Crystal; Space group; System; Method; Density of states within about 0.4 eV of the Fermi level [states/eV per atom]
Mg2CoSn; #194; tin-site indium, 1 in 8; GGA-PBEsol; 0.679